Calculated properties

| Crystal | Space group | Functional | Remark | E$_{form}$ [eV/atom] |
|---|---|---|---|---|
| intermetallic MnCoNi$_{6}$ | P4/mmm, No. 123 | optB88-vdW | doubtful: it includes the strain energy of another functional's geometry | -0.03 |